First-principles data

Crystal & Functional & Remark & Result \\
\hline
amorphous SiO$_2$–CaO (60 mol% SiO$_2$, 40 mol% CaO) & r2SCAN+rVV10 & a learned potential made the glass; this method failed its lab check; its conductivities tend to be low & Allen–Feldman thermal conductivity κ$_{AF}$ at T = 100 K 0.451 W m-1 K-1; Allen–Feldman thermal conductivity κ$_{AF}$ at T = 150 K 0.607 W m-1 K-1; Allen–Feldman thermal conductivity κ$_{AF}$ at T = 200 K 0.707 W m-1 K-1; Allen–Feldman thermal conductivity κ$_{AF}$ at T = 250 K 0.776 W m-1 K-1; Allen–Feldman thermal conductivity κ$_{AF}$ at T = 400 K 0.893 W m-1 K-1; Allen–Feldman thermal conductivity κ$_{AF}$ at T = 500 K 0.934 W m-1 K-1 \\
amorphous Si50Ta50 oxide & r2SCAN+rVV10 & a learned potential made the glass; this method failed its lab check; its conductivities tend to be low & Allen–Feldman thermal conductivity κ$_{AF}$ at T = 600 K 0.735 W m-1 K-1 \\
amorphous As14Te74Se12 & r2SCAN+rVV10 & a learned potential made the glass; this method failed its lab check; its conductivities tend to be low & Allen–Feldman thermal conductivity κ$_{AF}$ at T = 600 K 0.140 W m-1 K-1 \\
amorphous Ta$_2$O$_5$–HfO$_2$–ZrO$_2$ (37 mol% Ta$_2$O$_5$, 34.2 mol% HfO$_2$, 28.8 mol% ZrO$_2$) & r2SCAN+rVV10 & a learned potential made the glass; this method failed its lab check; its conductivities tend to be low & Allen–Feldman thermal conductivity κ$_{AF}$ at T = 600 K 0.902 W m-1 K-1 \\
amorphous Si64Mg36 oxynitride with 63% N & r2SCAN+rVV10 & a learned potential made the glass; this method failed its lab check; its conductivities tend to be low & Allen–Feldman thermal conductivity κ$_{AF}$ at T = 100 K 0.499 W m-1 K-1; Allen–Feldman thermal conductivity κ$_{AF}$ at T = 150 K 0.769 W m-1 K-1; Allen–Feldman thermal conductivity κ$_{AF}$ at T = 200 K 0.965 W m-1 K-1; Allen–Feldman thermal conductivity κ$_{AF}$ at T = 250 K 1.11 W m-1 K-1; Allen–Feldman thermal conductivity κ$_{AF}$ at T = 400 K 1.35 W m-1 K-1; Allen–Feldman thermal conductivity κ$_{AF}$ at T = 500 K 1.43 W m-1 K-1 \\
amorphous Na$_2$O–Al$_2$O$_3$–SiO$_2$–MgO (25.2 mol% Na$_2$O, 23 mol% Al$_2$O$_3$, 29.6 mol% SiO$_2$, 22.2 mol% MgO) & r2SCAN+rVV10 & a learned potential made the glass; this method failed its lab check; its conductivities tend to be low & Allen–Feldman thermal conductivity κ$_{AF}$ at T = 600 K 1.08 W m-1 K-1 \\
amorphous Se$_{52}$As$_{29}$Sb$_{10}$In$_9$ & r2SCAN+rVV10 & a learned potential made the glass; this method failed its lab check; its conductivities tend to be low & Allen–Feldman thermal conductivity κ$_{AF}$ at T = 100 K 0.141 W m-1 K-1; Allen–Feldman thermal conductivity κ$_{AF}$ at T = 150 K 0.150 W m-1 K-1; Allen–Feldman thermal conductivity κ$_{AF}$ at T = 200 K 0.154 W m-1 K-1; Allen–Feldman thermal conductivity κ$_{AF}$ at T = 250 K 0.156 W m-1 K-1; Allen–Feldman thermal conductivity κ$_{AF}$ at T = 400 K 0.158 W m-1 K-1; Allen–Feldman thermal conductivity κ$_{AF}$ at T = 500 K 0.158 W m-1 K-1 \\
amorphous C$_{61}$B$_{24}$N$_{15}$ (3.048 g/cm3) & r2SCAN+rVV10 & a learned potential made the glass; the glass is under strong stress; this method failed its lab check; its conductivities tend to be low & Allen–Feldman thermal conductivity κ$_{AF}$ at T = 100 K 0.452 W m-1 K-1; Allen–Feldman thermal conductivity κ$_{AF}$ at T = 150 K 0.887 W m-1 K-1; Allen–Feldman thermal conductivity κ$_{AF}$ at T = 200 K 1.34 W m-1 K-1; Allen–Feldman thermal conductivity κ$_{AF}$ at T = 250 K 1.76 W m-1 K-1; Allen–Feldman thermal conductivity κ$_{AF}$ at T = 400 K 2.64 W m-1 K-1; Allen–Feldman thermal conductivity κ$_{AF}$ at T = 500 K 2.99 W m-1 K-1 \\